A neutral tungsten-on-vanadium antisite in hexagonal WV2B6 (space group P6/mmm, No. 191) (27-atom cell, chemical potentials of the pure elements) was studied in r2SCAN meta-GGA, where its E_f equals 2.3 eV.
Within DFT (PBEsol), the monoclinic AgNiSr3(010) surface (space group C2/m, No. 12) (t_film = 8.2 Å) (remark: doubtful: the cells may differ in a second way, such as a distortion that only some of them made, so their differences needn't come from the stated change) is found to have a WF of 2.4 eV.
Cu4Cd3SnBi4 (space group P-43m) was studied in DFT (PBEsol), where its enthalpy of formation equals 0.1 eV/atom.
Scandium incorporated on the germanium sublattice in rhombohedral GeBi2Te4 (space group R-3m, No. 166) (1 of 4 replaced) was studied in rVV10, where its substitution energy equals -2.0 eV.